Calculated properties

According to MACE-MPA-0 (machine-learned potential), hcp Al has a G_VRH of 18.82 GPa, an aggregate Young's modulus Y (VRH) of 52.19 GPa, an elastic stiffness constant C11 of 118.5 GPa, an elastic stiffness constant C12 of 68.37 GPa, an elastic stiffness constant C13 of 52.70 GPa and an elastic stiffness constant C33 of 108.8 GPa. In experiments on Al (Fm-3m), the shear modulus is 25.5 GPa (polycrystal, 293 K) and the Young's modulus is 70.3 GPa (99% purity). At the PET-OMat-S (machine-learned potential) level, NiAu5Ga2Bi2 in P3m1 (remark: doubtful: it relaxed to a cell whose proportions differ from the given one's by over 8%) shows a G_VRH of 8.83 GPa, an aggregate Young's modulus Y (VRH) of 25.22 GPa, an elastic stiffness constant C11 of 84.09 GPa, an elastic stiffness constant C12 of 63.86 GPa, an elastic stiffness constant C13 of 48.31 GPa and an elastic stiffness constant C33 of 60.85 GPa.